HfSnO4 (space group Cmmm) / r2SCAN / energy of formation: -2.89 eV/atom
ScInN2 (space group Pmm2) / SCAN (remark: doubtful: it includes the strain energy of another functional's geometry) / energy of formation: -1.03 eV/atom
NaLaZr₂O₆ (space group I4̄2m) / PBE / energy of formation: -3.19 eV/atom
Al₄PSb₃ (space group I4̄2m) / MACE-MPA-0 (machine-learned potential) / energy of formation: -0.24 eV/atom
SiGe (space group Pmm2) / LDA / energy of formation: 0.02 eV/atom
La2SbBi (space group R-3m) / PBE (remark: doubtful: it includes the strain energy of another functional's geometry) / energy of formation: -1.17 eV/atom
niobium tetratelluride (space group P4/mcc) / PBE / energy of formation: -0.32 eV/atom
AuCu3-type LaPd₃ / PBE (remark: doubtful: it includes the strain energy of another functional's geometry) / energy of formation: -0.75 eV/atom